Calculations on LiInSnSe4 [I-4] with r2SCAN+rVV10 yield a net spin moment of 0.00 μB/atom. With DFT (r2SCAN), we obtain for orthorhombic CuGe2P3 [Imm2] a net spin moment of 0.00 μB/atom. With r2SCAN+D4, we obtain for monoclinic Cu4SI2 [P2_1] a net spin moment of 0.00 μB/atom. Calculations on cubic PtBe2 [Fm-3m] with DFT (r2SCAN) yield a net spin moment of 0.00 μB/atom.